Computed values

the amorphous phase of Ir65Si35 (melt-quenched) was studied in DFT (PBEsol) (remark: not fully relaxed; a learned potential made the glass), where its typical distance from Si to the nearest Si equals 2.83 Å, its typical distance from Si to the nearest Ir equals 2.36 Å and its typical distance from Ir to the nearest Ir equals 2.69 Å.